Simulation summary

When a monoclinic Ni4ZnAl(100) slab (C2/m, No. 12) (7.6 Å film) is calculated with LDA, the calculated band gap is 0.00 eV. When trigonal BaLaPd2Sb2 (P-3m1, No. 164) is calculated with HSE12s (remark: doubtful), the density of states within about 0.4 eV of the Fermi level is 0.291 states/eV per atom. When a (001) film of CsHg2GaSe4 (about 9 Å thick (on the ordered crystal's own axes), with Cd for the outermost Hg) is calculated with PBEsol, the calculated smallest direct gap is 1.670 eV. We ran r2SCAN on a substitutional As impurity at the Sb site (AsSb) in trigonal Pd6SiSb2 (P31m, No. 157) (1 in 12) and found that its density of states within about 0.4 eV of the Fermi level is 0.338 states/eV per atom. When Sn substituting for Bi in MgCu4Bi (F-43m) (12.5% Sn) is calculated with r2SCAN, the density of states within about 0.4 eV of the Fermi level is 0.282 states/eV per atom. When a neutral H interstitial in BaMnPF (P4/nmm) (32-atom cell) is calculated with r2SCAN, the density of states within about 0.4 eV of the Fermi level is 0.254 states/eV per atom, the spin polarisation near the Fermi level is -40.51 %, the net spin moment of the cell is 37.85 μB and the largest spin moment on one atom is 4.305 μB. When TiCo6Si6 (P6/mmm) is calculated with PBEsol, the density of states within about 0.4 eV of the Fermi level is 0.668 states/eV per atom, the spin polarisation near the Fermi level is -1.44 %, the shear modulus (Hill average) is 143.9 GPa, the Young's modulus (Hill average) is 355.5 GPa, the elastic constant C11 is 396.4 GPa and the elastic constant C12 is 103.2 GPa. We ran PBEsol on a tetragonal Sr4Zn(001) slab (I4/m, No. 87) (8.0 Å film) and found that its work function is 2.64 eV. When Ru4Cu3Al7 (P4/mmm) is calculated with r2SCAN, the lattice constant a is 3.045 Å and the lattice constant c is 19.87 Å. When monoclinic Al3Ga3S6Te2Se (Cm, No. 8) is calculated with PET-OMat-S (machine-learned potential), the transverse speed of sound in a polycrystal is 2.431 km/s and the elastic Debye temperature is 273.4 K. When Zr2InN (P63/mmc) is calculated with HSEsol, the density of states within about 0.4 eV of the Fermi level is 0.318 states/eV per atom. When a neutral S vacancy (VS) (site 1 of 5) in a sheet of ordered Sn0.8Ge0.2SSe (30-atom cell) is calculated with r2SCAN (remark: doubtful), the work function is 5.46 eV. When cubic ordered Cs0.5Rb0.5VN2 (F-43m, No. 216) is calculated with BEEF-vdW, the bulk modulus is 100 GPa. We ran rMS-RPBEl on PuS (Fm-3m) and found that its magnetic moment is 2.88 μB per atom. When a neutral Zr vacancy (12-fold site) in Zr4O (Pm-3m) (40-atom cell) is calculated with AM05, the density of states within about 0.4 eV of the Fermi level is 0.890 states/eV per atom. We ran BLYP on a rhombohedral LaPdGaAl(11-20) slab (R3m, No. 160) (8.5 Å film) and found that its work function is 3.02 eV.